First-principles data

hcp cobalt(0001) surface (slab: large) was studied in RPBE, where its hydrogen adsorption energy calculated with the RPBE functional equals -0.41 eV, its sulfur adsorption energy calculated with the RPBE functional equals -1.596 eV and its hydrogen adsorption energy minus sulfur adsorption energy calculated with the RPBE functional equals 1.19 eV.
Within RPBE, the (110) facet of palladseite (Pd17Se15) is found to have a hydrogen adsorption energy calculated with the RPBE functional of -0.30 eV, a sulfur adsorption energy calculated with the RPBE functional of -0.22 eV and a hydrogen adsorption energy minus sulfur adsorption energy calculated with the RPBE functional of -0.08 eV.
cubic In7Pu(111) surface (Fm-3m) was studied in RPBE, where its hydrogen adsorption energy calculated with the RPBE functional equals 0.17 eV, its oxygen adsorption energy calculated with the RPBE functional equals -0.58 eV and its hydrogen adsorption energy minus oxygen adsorption energy calculated with the RPBE functional equals 0.75 eV.
monoclinic SnHgCu2TeS3(010) surface (Cm) was studied in RPBE, where its hydrogen adsorption energy calculated with the RPBE functional equals 0.20 eV.